{"compound": "vanadium diselenide", "space_group": "P3̄m1, #164", "system": "sheet, 2 layers", "method": "LDA", "magnetic moment per atom [Bohr magnetons per atom]": 0.00}